Formula	Symmetry	Case	Method	Remark	Result	measured
Zr4TiNbN6	No. 38	-	PET-OMat-S (machine-learned potential)	-	volume per atom 11.5 Å³ per atom	-
Pb2AlTaO6	P4/mmm	-	r²SCAN+SOC	-	directional harmonic mean hole mass ⟨1/mh*⟩⁻¹ 0.489 m0	-
NiAs-type BaO	P63/mmc	-0.8% biaxial strain in the (11-20) plane	GW (G0W0@PBEsol)	-	lowest photon energy hν with α ≥ 10 μm⁻¹ 4.883 eV; 589 nm reflectivity 11.84 %; refractive index at 589 nm 2.049; absorption index k at 589 nm 0.000; refractive index at 193 nm 2.301; absorption index k at 193 nm 0.785	unstrained BaO (halite type, Fm-3m): refractive index 1.958 (at 589 nm)
KAg3CdC6N6	No. 149	+0.5% biaxial strain in the (0001) plane	MACE-MPA-0 (machine-learned potential)	doubtful: it relaxed to a cell whose proportions differ from the given one's by over 8%	volume per atom 21.7 Å³ per atom	-
iron(II) telluride	No. 194	-	r²SCAN+SOC	-	density of states within about 0.2 eV of the Fermi energy 0.897 states/eV per atom; maximum atom-resolved spin moment 2.843 μB; maximum absolute site-resolved orbital moment m_orb 0.054 μB	FeTe (P4/nmm): ordered moment 2.3 μB (for Fe, approximate)
NaZnSeH	No. 166	-	PBEsol	-	average electron effective mass 0.18 m0	-
HRhS2	No. 31	-1.6% biaxial strain in the (010) plane	rev-vdW-DF2	-	volume per atom 15.7 Å³ per atom	-
Ag5BiO5	No. 12	-	HSE06	-	calculated E_gap 0.00 eV	-
KNbI5Cl	No. 1	-	M05-2X	-	calculated E_gap 3.73 eV	-
Ti4TaAl5	No. 123	+1.6% biaxial strain in the (001) plane	PBEsol	-	volume per atom 16.1 Å³ per atom	-
Ti2ZrSe2Te4	No. 156	-	PBEsol	-	density of states within about 0.2 eV of the Fermi energy 0.698 states/eV per atom	-
Sr2FeTaO6	No. 225	-	MS0	-	ΔEf -2.81 eV per atom	-